First-principles data

[OFR2] Ag₄Bi₃SbO₄S₄ (I4mm): calculated band gap = 0.49 eV
[HSE06 hybrid DFT] Y₄HfN₅ (I4/m), (1 1 0)-oriented surface, 16.0 Å thick film: calculated band gap = 0.00 eV